a-InGaZnO (In:Ga:Zn = 1:1:2), O atom (bonded to 1 In and 3 Zn; 3.25 Å from the defect) at an O vacancy (charge +2; the missing O was bonded to 1 In, 1 Ga and 2 Zn; nearest metals Zn at 1.8 Å, In at 2.3 Å, Zn at 2.5 Å, Zn at 3.0 Å and Ga at 3.1 Å) | HSE06 on r2SCAN geometries (remark: such values missed their lab check; a learned potential made the glass; includes a lasting rearrangement of the glass) | ¹⁷O quadrupolar coupling constant C_Q: 5.47 MHz